compound  symmetry  system  method  remark  E_f [eV]
Au-Cu-In-Sn compound Au4CuInSn6  P1, #1  neutral vacant Sn site (Va_{Sn}) (next to 3 Au and 1 Cu), 24-atom supercell, referenced to the pure elements  HSE06  doubtful: it includes the strain energy of another functional's geometry  0.29
hafnium titanium carbide HfTi5C3  C2/m, #12  neutral vacant Hf site (Va_{Hf}), 36-atom supercell, referenced to the pure elements  r2SCAN  -  4.90
SnGe11  R3  neutral Ge-on-Sn antisite, 48-atom cell, Sn-rich  HSE06  doubtful: it includes the strain energy of another functional's geometry  -0.23
Ba-Ca compound Ba5Ca  Amm2, #38  neutral Ca on the Ba site (Ca_{Ba}) (site 1 of 5), 36-atom cell, Ca-rich growth conditions  r2SCAN+SOC  doubtful: it includes the strain energy of another functional's geometry  0.15